Calculated properties

Ba2Hg3S2 (space group P4/nmm), start: r²SCAN by G₀W₀@r2SCAN -> electron IMFP at 5 eV (G0W0) 2.3 nm
AlS₂ (aluminum sulfide) (space group R3m, no. 160) by G₀W₀@r2SCAN -> electron IMFP at 5 eV (G0W0) 1.0 nm, G0W0 hole lifetime at 2 eV 1.7 fs, hole λ_inel (2 eV, G₀W₀) 0.9 nm